1. C-for-Si substitution at the Σ5 (210)[001] STGB of fluorite NiSi2, Si-site substitution at the loosest site, GB area per solute 1.30 nm²: r²SCAN (remark: not checked against measurements) bulk-to-segregation-site energy difference for the solute, substitutional in bulk NiSi2 as reference (negative = exothermic segregation) -1.95 eV
2. Si substituting for Ni at the metastable form of the coincidence interface of Si-terminated NiSi2(111) with N-terminated TiN(111), Γ = 1/0.88 nm⁻² (antisite atoms), 7:12 surface-cell registry, azimuthal rotation 10.9°, TiN strained -2.8% and -2.8%: r²SCAN (remark: not checked against measurements; an idealized interface, with no sites tried inside the TiN; the clean interface may be only metastable) E_seg at the most stable segregation site, relative to a substitutional site in bulk NiSi2 (negative if bound) -2.27 eV